the Ti-V-Al compound Ti3VAl2 (P-3m1, trigonal) was studied in r2SCAN, where its computed E_g equals 0.0 eV.

DyReB4 (dysprosium rhenium boride) (Pbam, orthorhombic) was studied in r2SCAN, where its C11 equals 522 GPa, its C12 equals 105 GPa, its C13 equals 109 GPa, its C22 equals 523 GPa, its C23 equals 114 GPa and its C33 equals 481 GPa.

Within r2SCAN, PdPt2Au9 (P4/mmm) (remark: metallic, and in good metals electrons carry most of the heat) is found to have a ratio of bulk modulus to shear modulus of 7.95, a longitudinal wave velocity of 3.28 km s⁻¹, a transverse wave speed c_T of 1.07 km s⁻¹, a Debye sound velocity v_D of 1.22 km s⁻¹, a Debye temperature (Θ_D) of 142 K and a κ_L,min of 0.46 W/(m·K).

BSeF (C2/m, monoclinic) was studied in r2SCAN+rVV10, where its m_h* along b equals 0.16 m₀, its m* of holes at 5° from the c-axis equals 5.8 m₀ and its effective hole mass along a direction tilted 5° from the normal to the b–c plane equals 7.7 m₀.

Within r2SCAN+rVV10, C2H8AuClN4S2 (C2/c) is found to have a 1s orbital population per H atom (occupied states) of 0.5, a normalized first moment of the occupied H 1s projected density of states about the VBM of -8.63 eV, a 3p orbital population per S atom (occupied states) of 4.3, a normalized first moment of the occupied S 3p projected density of states about the VBM of -2.75 eV, a 3p orbital population per Cl atom (occupied states) of 5.7 and a normalized first moment of the occupied Cl 3p projected density of states about the VBM of -1.84 eV.

MgTi2C (P63/mmc) was studied in r2SCAN, where its C11 equals 243 GPa, its C12 equals 75.5 GPa, its C13 equals 27.9 GPa, its C33 equals 195 GPa and its C44 equals 14.2 GPa.

TiRh5Zn4 (P4/mmm) was studied in r2SCAN, where its 3d-projected local density of states at the Fermi level per eV per titanium atom equals 0.33, its 4d-projected local density of states at the Fermi level per eV per rhodium atom equals 0.50 and its 3d-projected local density of states at the Fermi level per eV per zinc atom equals 0.017.

Within r2SCAN + SOC, GaBF4 (I-42m) is found to have a spin-splitting energy ΔE (VB) of 3 meV and a spin splitting of the conduction band of 0.00 meV.

BaCu3 (P63/mmc) was studied in r2SCAN, where its ρλ figure of merit along the worst transport axis equals 36.8 ×10⁻¹⁶ Ω m².

C18H18Cl2N2O2 (P-1, triclinic) was studied in r2SCAN+rVV10, where its electron effective mass m* equals 3.70 m₀.

Within r2SCAN, LaMn4Si2 (lanthanum manganese silicide) (P42/mnm, tetragonal) is found to have a ρλ figure of merit along the worst transport axis of 34.6 ×10⁻¹⁶ Ω m².

K2Pb2USe6 (potassium lead uranium selenide) (C2/m, monoclinic) was studied in HSE06, where its computed E_g equals 1.7 eV.